Computed values

We ran HSE06 on r2SCAN geometries on a Zn atom (neighbours O at 1.93, 1.98, 2.07 and 2.09 Å; H at 1.83 Å; nearest metal Ga at 2.84 Å; 1.83 Å from the defect) at interstitial H (charge 0; as H on metal; nearest metals Zn at 1.8 Å, Zn at 1.8 Å, Ga at 2.9 Å, Ga at 2.9 Å and Zn at 3.2 Å) in non-crystalline In–Ga–Zn oxide with [In]:[Ga]:[Zn] = 1:3:6 (remark: a learned potential made the glass; the structure isn't a minimum in HSE06; this form is never the stable one in HSE06) and found that its spin-up minus spin-down s-electron count in the atomic PAW sphere is -0.011 electrons, its on-site p spin magnetisation within the PAW radius is 0.000 electrons and its d component of the site-projected spin magnetisation (PAW sphere) is 0.039 electrons.
When an In atom (neighbours O at 2.02, 2.03, 2.11, 2.36 and 2.51 Å; nearest metal Ga at 3.18 Å; 2.6 Å from the defect) at an O vacancy (charge +1; the missing O was bonded to 1 In and 2 Ga; nearest metals Ga at 2.1 Å, Ga at 2.5 Å, In at 2.6 Å, In at 3.3 Å and Ga at 3.3 Å) in indium gallium oxide (amorphous, 2 In per 1 Ga) is calculated with HSE06 on r2SCAN geometries (remark: a learned potential made the glass; it may ionize in a larger cell; this form is never the stable one in HSE06), the spin-up minus spin-down s-electron count in the atomic PAW sphere is 0.007 electrons, the on-site p spin magnetisation within the PAW radius is 0.002 electrons and the d component of the site-projected spin magnetisation (PAW sphere) is 0.001 electrons.
We ran HSE06 on r2SCAN geometries on a Ga atom (neighbours O at 1.80, 1.82 and 1.83 Å; nearest metal Zn at 3.11 Å; 1.75 Å from the defect) with the most spin in its sphere at an O vacancy (charge +1; the missing O was bonded to 1 In, 1 Ga and 2 Zn; nearest metals Ga at 1.8 Å, Zn at 2.1 Å, In at 2.3 Å, Zn at 2.7 Å and Ga at 3.5 Å) in a-InGaZnO4 obtained at a quenching rate of 270 K ps⁻¹ (remark: a learned potential made the glass; it may ionize in a larger cell; this form is never the stable one in HSE06) and found that its spin-up minus spin-down s-electron count in the atomic PAW sphere is 0.056 electrons, its on-site p spin magnetisation within the PAW radius is 0.069 electrons and its d component of the site-projected spin magnetisation (PAW sphere) is 0.013 electrons.
When an O atom (neighbours Ga at 1.85 Å (which has 4 O), Ga at 1.90 Å (3 O), Ga at 1.96 Å (5 O); 3.2 Å from the defect) at an O vacancy holding one H (charge 0; as H on metal; the missing O was bonded to 1 In and 3 Ga; nearest metals Ga at 1.9 Å, Ga at 2.1 Å, In at 2.3 Å, Ga at 2.3 Å and In at 3.5 Å) in indium gallium oxide (amorphous, 1 In per 5 Ga) is calculated with LAK on r2SCAN geometries (remark: a learned potential made the glass; it may ionize in a larger cell; this form is never the stable one in HSE06), the spin-up minus spin-down s-electron count in the atomic PAW sphere is 0.011 electrons and the on-site p spin magnetisation within the PAW radius is 0.047 electrons.
We ran HSE06 on r2SCAN geometries on an O atom (neighbours In at 2.09 Å (which has 5 O), In at 2.12 Å (5 O), In at 2.14 Å (6 O); 2.78 Å from the defect) at an O vacancy holding two H (charge +1; as H2; the missing O was bonded to 3 Ga; nearest metals Ga at 1.8 Å, Ga at 2.2 Å, Ga at 2.3 Å, Ga at 3.3 Å and In at 3.4 Å) in indium gallium oxide (amorphous, 1 In per 1 Ga) (remark: a learned potential made the glass; it may ionize in a larger cell; this form is never the stable one in HSE06) and found that its spin-up minus spin-down s-electron count in the atomic PAW sphere is 0.007 electrons and its on-site p spin magnetisation within the PAW radius is 0.028 electrons.
We ran LAK on r2SCAN geometries on an H atom (neighbours Zn at 1.71 Å (which has 4 O), Ga at 1.91 Å (5 O); nearest O at 2.35 and 2.36 Å) with the most spin in its sphere at interstitial H (charge 0; as H on metal; nearest metals Zn at 1.7 Å, Ga at 1.9 Å, Ga at 2.6 Å, Zn at 2.8 Å and Ga at 3.4 Å) in gallium zinc oxide (amorphous, 2 Ga per 1 Zn) (remark: a learned potential made the glass; the structure isn't a minimum in HSE06; this form is never the stable one in HSE06) and found that its spin-up minus spin-down s-electron count in the atomic PAW sphere is 0.229 electrons.
When an O atom (neighbours Ga at 1.84 Å (which has 4 O), Zn at 1.99 Å (5 O), In at 2.11 Å (5 O); 2.63 Å from the defect) at interstitial H (charge 0; as H on metal; nearest metals Zn at 1.9 Å, Zn at 1.9 Å, In at 2.8 Å, In at 3.0 Å and Ga at 3.2 Å) in amorphous In-Ga-Zn oxide (In:Ga:Zn = 2:3:1) is calculated with HSE06 on r2SCAN geometries (remark: a learned potential made the glass; this form is never the stable one in HSE06), the spin-up minus spin-down s-electron count in the atomic PAW sphere is 0.002 electrons and the on-site p spin magnetisation within the PAW radius is 0.064 electrons.
When an O atom (neighbours Ga at 1.83 Å (which has 4 O), Ga at 1.86 Å (4 O), Zn at 2.06 Å (4 O); 2.62 Å from the defect) at interstitial H (charge 0; as H on metal; nearest metals Zn at 1.7 Å, Zn at 2.0 Å, Ga at 3.0 Å, Ga at 3.1 Å and Ga at 3.1 Å) in amorphous Ga-Zn oxide (Ga:Zn = 1:1) is calculated with HSE06 on r2SCAN geometries (remark: a learned potential made the glass; this form is never the stable one in HSE06), the spin-up minus spin-down s-electron count in the atomic PAW sphere is 0.004 electrons and the on-site p spin magnetisation within the PAW radius is 0.080 electrons.
When an O atom (neighbours Ga at 1.87 Å (which has 4 O), Ga at 1.87 Å (4 O), Ga at 1.89 Å (4 O); 2.83 Å from the defect) at an O vacancy holding one H (charge 0; as H on metal; the missing O was bonded to 3 Ga; nearest metals Ga at 1.7 Å, Ga at 1.8 Å, Ga at 2.0 Å, Ga at 3.2 Å and Ga at 3.5 Å) in gallium zinc oxide (amorphous, 5 Ga per 1 Zn) is calculated with r2SCAN (remark: a learned potential made the glass; this form is never the stable one in HSE06), the spin-up minus spin-down s-electron count in the atomic PAW sphere is 0.008 electrons and the on-site p spin magnetisation within the PAW radius is 0.037 electrons.
We ran r2SCAN on an O atom (neighbours Ga at 1.78 Å (which has 3 O), Zn at 2.08 Å (4 O), In at 2.15 Å (5 O); 3.0 Å from the defect) at an O vacancy (charge +1; the missing O was bonded to 2 In, 1 Ga and 1 Zn; nearest metals In at 2.4 Å, In at 2.4 Å, Zn at 2.5 Å, Ga at 2.7 Å and Ga at 3.2 Å) in non-crystalline In–Ga–Zn oxide with [In]:[Ga]:[Zn] = 2:1:3 (remark: a learned potential made the glass; it may ionize in a larger cell; this form is never the stable one in HSE06) and found that its spin-up minus spin-down s-electron count in the atomic PAW sphere is 0.005 electrons and its on-site p spin magnetisation within the PAW radius is 0.060 electrons.
We ran LAK on r2SCAN geometries on an H atom (no metal; nearest O at 2.10 and 2.52 Å) with the most spin in its sphere at interstitial H (charge 0; as unbonded H; nearest metals Zn at 2.3 Å, Ga at 2.5 Å, Zn at 2.7 Å, Ga at 2.7 Å and In at 2.7 Å) in non-crystalline In–Ga–Zn oxide with [In]:[Ga]:[Zn] = 1:2:1 (remark: a learned potential made the glass; this form is never the stable one in HSE06) and found that its spin-up minus spin-down s-electron count in the atomic PAW sphere is 0.333 electrons.
We ran HSE06 on r2SCAN geometries on an In atom (neighbours O at 2.00, 2.13, 2.17, 2.19 and 2.21 Å; nearest metal Ga at 3.05 Å; 5.24 Å from the defect) at an O vacancy holding one H (charge 0; as H on metal; the missing O was bonded to 1 In and 2 Ga; nearest metals Ga at 1.6 Å, Ga at 1.9 Å, In at 2.5 Å, Zn at 3.3 Å and In at 3.5 Å) in amorphous In-Ga-Zn oxide (In:Ga:Zn = 1:3:2) (remark: a learned potential made the glass; it may ionize in a larger cell; this form is never the stable one in HSE06) and found that its spin-up minus spin-down s-electron count in the atomic PAW sphere is 0.002 electrons, its on-site p spin magnetisation within the PAW radius is 0.001 electrons and its d component of the site-projected spin magnetisation (PAW sphere) is 0.001 electrons.
We ran HSE06 on r2SCAN geometries on a Zn atom (neighbours O at 1.89 and 1.97 Å; H at 1.58 Å; nearest metal Zn at 3.16 Å; 1.58 Å from the defect) at an O vacancy holding one H (charge 0; as H on metal; the missing O was bonded to 1 Ga and 3 Zn; nearest metals Ga at 1.7 Å, Zn at 2.1 Å, Zn at 2.1 Å, Zn at 2.5 Å and Ga at 3.2 Å) in gallium zinc oxide (amorphous, 1 Ga per 5 Zn) (remark: a learned potential made the glass; this form is never the stable one in HSE06) and found that its spin-up minus spin-down s-electron count in the atomic PAW sphere is -0.001 electrons, its on-site p spin magnetisation within the PAW radius is 0.012 electrons and its d component of the site-projected spin magnetisation (PAW sphere) is 0.008 electrons.
When an O atom (neighbours Zn at 2.00 Å (which has 4 O), Zn at 2.00 Å (4 O), Zn at 2.05 Å (4 O), In at 2.13 Å (3 O); 4.17 Å from the defect) at an O vacancy holding one H (charge 0; as H on metal; the missing O was bonded to 3 Zn; nearest metals Zn at 1.6 Å, Zn at 1.7 Å, Zn at 2.8 Å, Zn at 3.1 Å and In at 3.2 Å) in amorphous In-Zn oxide (In:Zn = 1:2) is calculated with HSE06 on r2SCAN geometries (remark: a learned potential made the glass; this form is never the stable one in HSE06), the spin-up minus spin-down s-electron count in the atomic PAW sphere is 0.005 electrons and the on-site p spin magnetisation within the PAW radius is 0.067 electrons.
When an O atom (neighbours Zn at 1.97 Å (which has 4 O), Zn at 2.02 Å (4 O), Zn at 2.04 Å (4 O), Zn at 2.12 Å (3 O); 2.35 Å from the defect) with the most spin in its sphere at an O vacancy holding two H (charge +1; as two H on metals; the missing O was bonded to 4 Zn; nearest metals Zn at 1.8 Å, Zn at 1.9 Å, Zn at 2.3 Å, Zn at 2.4 Å and Zn at 3.1 Å) in indium zinc oxide (amorphous, 1 In per 5 Zn) is calculated with HSE06 on r2SCAN geometries (remark: a learned potential made the glass; the structure isn't a minimum in HSE06; this form is never the stable one in HSE06), the spin-up minus spin-down s-electron count in the atomic PAW sphere is 0.006 electrons and the on-site p spin magnetisation within the PAW radius is 0.183 electrons.
We ran LAK on r2SCAN geometries on an O atom (neighbours Ga at 1.83 Å (which has 4 O), Ga at 1.87 Å (5 O), Ga at 2.21 Å (5 O); 2.31 Å from the defect) at interstitial H (charge 0; as unbonded H; nearest metals Ga at 2.4 Å, Ga at 2.4 Å, Ga at 2.5 Å, Ga at 2.7 Å and Ga at 3.0 Å) in a-Ga2O3 (remark: a learned potential made the glass; this form is never the stable one in HSE06) and found that its spin-up minus spin-down s-electron count in the atomic PAW sphere is 0.004 electrons and its on-site p spin magnetisation within the PAW radius is 0.061 electrons.